{"compound": "Si-N bond scission by aqueous HF in Si(NH₂)₂F-NHSiH₃ (a model cluster for Si3N4)", "system": "2 additional explicit water molecules, 1 M etchant, associative mechanism", "method": "ωB97M-V/SMD//B3LYP-D4", "remark": "this method missed its lab check", "ΔG of the reactant complex vs. separated reactants (25 °C) [kJ mol⁻¹]": 22.7, "G(first intermediate, adduct) − G(separated reactants) at 25 °C [kJ mol⁻¹]": -51.3, "G(TS2) − G(separated reactants) at 25 °C (TS2: Si–O formation + 2 H transfers) [kJ mol⁻¹]": 8.9, "relative Gibbs energy of the adduct INT2 (25 °C, separated reactants as zero) [kJ mol⁻¹]": -84.5, "ΔG(separated reactants → adduct IM3) at 25 °C [kJ mol⁻¹]": -31.5, "TS4 Gibbs energy ΔG referenced to the separate reactants at 25 °C (transfer of hydrogen) [kJ mol⁻¹]": -29.9}
{"compound": "GaAs", "space_group": "F-43m", "system": "in uniaxial strain normal to (100), lateral lattice held", "method": "r2SCAN", "true stress at 18% elongation [GPa]": 15.9, "true stress at 21% elongation [GPa]": 17.4, "true stress at 24% elongation [GPa]": 18.6, "true stress at 27% elongation [GPa]": 19.5, "true stress at 30% elongation [GPa]": 20.0, "true stress at 33% elongation [GPa]": 20.2}
{"compound": "β-trisilicon tetranitride", "system": "H–Ge complex (Hᵢ–Ge_Si), charge +1, atom: N with 1 H at 1.08 Å, 2 Si at 1.81 to 1.82 Å and 1 Ge at 1.92 Å, 1.1 Å from the defect", "method": "PBEsol ΔSCF on r2SCAN geometries", "remark": "such values missed their lab check", "N 1s binding energy shift with respect to the corresponding site in the pristine bulk [eV]": 2.05, "N 1s BE shift referenced to the mean over N sites in the pristine host [eV]": 1.77}
{"compound": "CHCHCH* + O* → CHCHC* + OH* on Rh(211)", "method": "rev-vdW-DF2", "C-H bond length in the transition state (breaking bond) [Å]": 1.30, "dTS(H-O), forming bond [Å]": 1.39, "ν‡ (magnitude of the imaginary frequency, fixed slab) [1/cm]": 1360, "q_ads(TS), net Bader charge [e]": -1.07, "ΔZPE‡ (forward) [eV]": -0.17}
{"compound": "CCHCH₂CCCH₂CHC(ads) → CCHCH₂CCCHCHC(ads) + H(ads) on the Ir(211) surface", "method": "r2SCAN+rVV10//rev-vdW-DF2", "remark": "the same calculation in rev-vdW-DF2 missed its lab check", "activation energy from the adsorbed reactant [eV]": 0.67}
{"compound": "S on O's site in free-standing monolayer SnO", "method": "dielectric-dependent range-separated hybrid r2SCAN", "remark": "such values missed their lab check", "(0/-) level relative to the valence band maximum [eV]": 3.97, "(0/-) level's depth below the conduction band minimum [eV]": 1.65, "CTL (0/-1) w.r.t. vacuum [eV]": -3.08}
{"compound": "amorphous SiO2 with 4.1 OH per nm²", "system": "(cyclopentadienyl)indium adsorbed on a full inhibitor layer of (dimethylamino)trimethylsilane (bound by SiMe3(NMe2) + H* → SiC3H9* + C2H7N; 2.8 per nm²), 1.45 nm² cell", "method": "optB88-vdW//r2SCAN+rVV10", "remark": "not checked against measurements; one patch of a glass that a learned potential made; the slab has a lower form", "E_ads of the molecule (negative = bound) [eV]": -0.58}
{"compound": "diamond cubic elemental silicon", "system": "F–Se complex (Fᵢ–Se_Si), charge +1, atom: Se with 6 Si at 2.40 to 3.04 Å and 1 F at 2.49 Å, part of the defect", "method": "HSE06 ΔSCF on r2SCAN geometries", "remark": "such values missed their lab check, which had only other elements; one k-point can split like atoms by about 0.3 eV; less sure, as charge may have moved towards the hole", "Se 3d XPS chemical shift vs. Se on the Si site (q = 0) [eV]": 0.13}